Calculated properties

C2 Mo1 Ta1 (R-3m) was studied in PET-OMat-S (machine-learned potential), where its formation energy per atom equals -0.26 eV per atom. Within SevenNet-l3i5 (machine-learned potential), Hf1 N2 W1 (P-6) is found to have a formation energy per atom of -0.95 eV per atom. Al9 Fe4 La16 (Amm2) was studied in PBE, where its formation energy per atom equals -0.16 eV per atom. Within PBE, O6 Ru1 Sn1 Sr2 (C2/m) is found to have a formation energy per atom of -1.94 eV per atom.